clean Pd(111), surface Pd atom (bonded to 9 Pd, and to Si of the adsorbate; 0.1 Å above the adsorbate-free surface's top heavy atom) beside the adsorbed product of the step SiMe3(NMe2) → SiMe3* + NMe2*, surface concentration Γ = 0.95 nm⁻² by r2SCAN ΔSCF on r2SCAN+rVV10 geometries (remark: its lab check passed, but had no case like this; the product may have lower forms) => binding energy of the Pd 3d5/2 photoemission line (zero at the Fermi level, calibrated using one measured line) 335.96 eV, Pd 3d5/2 CLS relative to the substrate component 0.88 eV, initial-state component of the Pd 3d5/2 binding energy shift with respect to the substrate line 0.30 eV, Pd 3d5/2 final-state shift vs. the substrate line 0.58 eV